Compound	System	Theory	Ir-F distance (bond that the reaction breaks) [Å]	Ir-F Mayer bond order (bond that the reaction breaks)	H-O distance (bond that the reaction breaks) [Å]	H-O Mayer bond order (bond that the reaction breaks)	Ir-O distance (bond that the reaction forms) [Å]	Ir-O Mayer bond order (bond that the reaction forms)
TS of the protolysis Ir(CH3O)F5(g) + CH3OH(g) → Ir(CH3O)2F4(g) + HF(g)	quartet path, step 2 of 2	ωB97X-D3(BJ)	2.64	0.14	1.80	0.04	2.74	0.09